According to LAK on r2SCAN geometries, a Ga atom (bonded to 4 O; 3.49 Å from the defect) at an O vacancy (charge 0; the missing O was bonded to 3 In; nearest metals In at 1.7 Å, In at 1.8 Å, In at 2.1 Å, Zn at 3.1 Å and In at 3.2 Å) in amorphous InGaZnO4 (remark: such values missed their lab check; a learned potential made the glass) has a ⁷¹Ga quadrupole coupling C_Q (eQV_zz/h) of -15.4 MHz. At the r2SCAN level, a Ga atom (bonded to 6 O; to 5 O without the defect; 3.97 Å from the defect) at an O vacancy (charge 0; the missing O was bonded to 3 Ga; nearest metals Ga at 1.7 Å, Ga at 1.9 Å, Ga at 3.1 Å, Ga at 3.2 Å and Ga at 3.7 Å) in Ga2O3 in the amorphous phase (remark: such values missed their lab check; a learned potential made the glass; includes a lasting rearrangement of the glass) shows a ⁷¹Ga quadrupole coupling C_Q (eQV_zz/h) of 12.9 MHz and an electric field gradient asymmetry parameter of 0.40. According to HSE06 on r2SCAN geometries, a Ga atom (bonded to 4 O at 1.82 to 1.88 Å) in amorphous In-Ga-Zn oxide (In:Ga:Zn = 2:2:1) (defect-free, quenched sample 2) (remark: such values missed their lab check; a learned potential made the glass) has a ⁷¹Ga quadrupole coupling C_Q (eQV_zz/h) of -14.3 MHz. At the HSE06 on r2SCAN geometries level, a Ga atom (bonded to 4 O; 3.59 Å from the defect) at an O vacancy holding one H (charge -1; as H on metal; the missing O was bonded to 1 In and 2 Zn; nearest metals Zn at 1.9 Å, Zn at 2.3 Å, Zn at 2.9 Å, In at 2.9 Å and Zn at 3.3 Å) in amorphous indium gallium zinc oxide with an atomic ratio of In:Ga:Zn = 1:1:2 (remark: such values missed their lab check; a learned potential made the glass; it may ionize in a larger cell; metals trap two of the electrons, and in HSE06 such forms are almost never as stable as charge +1; includes a lasting rearrangement of the glass) shows a ⁷¹Ga quadrupole coupling C_Q (eQV_zz/h) of -13.0 MHz. According to r2SCAN, a Ga atom (bonded to 4 O; to 5 O without the defect; 3.67 Å from the defect) at interstitial H (charge +1; as a hydroxyl; nearest metals Ga at 2.4 Å, Ga at 2.5 Å, Zn at 2.8 Å, Zn at 2.9 Å and Zn at 3.3 Å) in amorphous Ga-Zn oxide (Ga:Zn = 2:1) (remark: such values missed their lab check; a learned potential made the glass; includes a lasting rearrangement of the glass) has a ⁷¹Ga quadrupole coupling C_Q (eQV_zz/h) of 14.4 MHz and an electric field gradient asymmetry parameter of 0.75. According to LAK on r2SCAN geometries, a Ga atom (bonded to 5 O; 3.79 Å from the defect) at an O vacancy (charge 0; the missing O was bonded to 3 Ga; nearest metals Ga at 1.6 Å, Ga at 1.6 Å, Ga at 2.4 Å, Ga at 3.2 Å and Zn at 3.4 Å) in amorphous indium gallium zinc oxide with an atomic ratio of In:Ga:Zn = 1:2:1 (remark: such values missed their lab check; a learned potential made the glass) has a ⁷¹Ga quadrupole coupling C_Q (eQV_zz/h) of 10.1 MHz. According to r2SCAN, a Ga atom (neighbours O at 1.87, 1.88 and 1.89 Å; H at 1.56 Å; nearest metal Ga at 2.97 Å; 1.56 Å from the defect) at an O vacancy holding one H (charge +1; as H on metal; the missing O was bonded to 1 In, 1 Ga and 2 Zn; nearest metals Ga at 1.7 Å, Zn at 2.1 Å, Zn at 2.3 Å, In at 2.8 Å and Ga at 3.5 Å) in amorphous indium gallium zinc oxide with an atomic ratio of In:Ga:Zn = 1:3:2 (remark: such values missed their lab check; a learned potential made the glass) has a ⁷¹Ga quadrupole coupling C_Q (eQV_zz/h) of 17.8 MHz and an electric field gradient asymmetry parameter of 0.85. According to HSE06 on r2SCAN geometries, a Ga atom (bonded to 5 O; 3.95 Å from the defect) at interstitial H (charge +1; as a hydroxyl; nearest metals Ga at 2.4 Å, In at 2.6 Å, Zn at 2.6 Å, Ga at 2.8 Å and In at 3.1 Å) in amorphous In-Ga-Zn oxide (In:Ga:Zn = 3:2:1) (remark: such values missed their lab check; a learned potential made the glass) has a ⁷¹Ga quadrupole coupling C_Q (eQV_zz/h) of -12.8 MHz. At the HSE06 on r2SCAN geometries level, a Ga atom (bonded to 4 O; to 5 O without the defect; 2.69 Å from the defect) at interstitial H (charge -1; as a hydroxyl; nearest metals Ga at 2.4 Å, Ga at 2.7 Å, In at 2.7 Å, Ga at 2.9 Å and Ga at 3.6 Å) in amorphous In-Ga oxide (In:Ga = 1:5) (remark: such values missed their lab check; a learned potential made the glass; metals trap two of the electrons, and in HSE06 such forms are almost never as stable as charge +1; includes a lasting rearrangement of the glass) shows a ⁷¹Ga quadrupole coupling C_Q (eQV_zz/h) of -24.3 MHz. At the HSE06 on r2SCAN geometries level, a Ga atom (bonded to 4 O; to 6 O without the defect; 2.14 Å from the defect) at an O vacancy holding one H (charge +1; as H on metal; the missing O was bonded to 2 In, 1 Ga and 1 Zn; nearest metals In at 2.1 Å, Ga at 2.1 Å, In at 2.2 Å, Zn at 2.4 Å and Zn at 3.4 Å) in amorphous indium gallium zinc oxide with an atomic ratio of In:Ga:Zn = 4:1:1 (remark: such values missed their lab check; a learned potential made the glass) shows a ⁷¹Ga quadrupole coupling C_Q (eQV_zz/h) of -26.5 MHz. At the LAK on r2SCAN geometries level, a Ga atom (bonded to 5 O at 1.84 to 2.09 Å) in amorphous indium gallium zinc oxide with an atomic ratio of In:Ga:Zn = 2:1:2 (quenched sample no. 4, free of defects) (remark: such values missed their lab check; a learned potential made the glass) shows a ⁷¹Ga quadrupole coupling C_Q (eQV_zz/h) of -20.4 MHz.